(001)-oriented monoclinic FePtSi2 surface (P2_1), thickness t = 14.1 Å by rev-vdW-DF2 (remark: doubtful: it includes the strain energy of another functional's geometry) → γ_surf 1.8 J/m²
trigonal GeBrI (P3m1) by rev-vdW-DF2 → lattice parameter along the a axis 4.135 Å, lattice parameter c 6.561 Å, crystal density 4.775 g/cm^3, mean NN distance 2.903 Å, mean spacing of neighbouring layers 6.561 Å